DFT results

At the PBEsol on HSE06 geometries level, Pt on Al's site in α-Al2O3 [R-3c] (charge -2, spin 1/2, about C1 symmetry, nucleus: O with 3 Al at 1.79 to 1.88 Å and 1 Pt at 2.12 Å, 2.12 Å from the atom with the most spin) (remark: this charge is never the stable one) shows a ¹⁷O hyperfine coupling (A$_{xx}$ + A$_{yy}$ + A$_{zz}$)/3 of -48.9 MHz, a ¹⁷O anisotropic HFCC A$_{aniso}$ (A∥ = A$_{iso}$ + 2A_aniso) of -16.5 MHz, an oxygen-17 quadrupole coupling constant (QCC) of 1.74 MHz and a spin density integrated over the atom's Voronoi cell of 0.098 electrons.
At the PBEsol on HSE06 geometries level, Sr at the Hf position neighboring W at the Hf position (Sr$_\text{Hf}$–W$_\text{Hf}$) in monoclinic HfO$_{2}$ [P2$_{1}$/c] (charge +1, spin 1/2, about C1 symmetry, nucleus: O with 1 O at 2.07 Å and 4 Hf at 2.21 to 2.49 Å, 2.07 Å from the atom with the most spin) (remark: this charge is never the stable one) shows a ¹⁷O hyperfine coupling (A$_{xx}$ + A$_{yy}$ + A$_{zz}$)/3 of -59.2 MHz, a ¹⁷O anisotropic HFCC A$_{aniso}$ (A∥ = A$_{iso}$ + 2A_aniso) of -65.2 MHz, an oxygen-17 quadrupole coupling constant (QCC) of -5.76 MHz and a spin density integrated over the atom's Voronoi cell of 0.412 electrons.
According to DD-PBE0 on HSE06 geometries, Ta on Hf's site in HfZrO4 [Pc] (polar orthorhombic phase, Hf and Zr in alternate (001) planes, charge -2, spin 1/2, about C1 symmetry, nucleus: O with 2 Hf at 2.13 to 2.26 Å and 2 Zr at 2.15 to 2.25 Å, 3.7 Å from the atom with the most spin) (remark: this charge is never the stable one) has a ¹⁷O hyperfine coupling (A$_{xx}$ + A$_{yy}$ + A$_{zz}$)/3 of -6.74 MHz, a ¹⁷O anisotropic HFCC A$_{aniso}$ (A∥ = A$_{iso}$ + 2A_aniso) of -1.50 MHz, an oxygen-17 quadrupole coupling constant (QCC) of -1.46 MHz and a spin density integrated over the atom's Voronoi cell of 0.022 electrons.
According to r2SCAN on HSE06 geometries, Ca at the Zr position (Ca$_\text{Zr}$) in m-ZrO$_{2}$ (charge -1, spin 1/2, about C1 symmetry, nucleus: O with 2 Zr at 2.12 to 2.22 Å and 1 Ca at 2.28 Å, with the most spin) (remark: this charge is never the stable one; in a test radical the isotropic part was over 25% off the all-electron value) has a ¹⁷O hyperfine coupling (A$_{xx}$ + A$_{yy}$ + A$_{zz}$)/3 of -84.1 MHz and a ¹⁷O anisotropic HFCC A$_{aniso}$ (A∥ = A$_{iso}$ + 2A_aniso) of -112 MHz.